FeRu3Ir4 (C2/m) by r2SCAN → maximum local spin magnetic moment μ_spin within a sphere 3.14 μ_B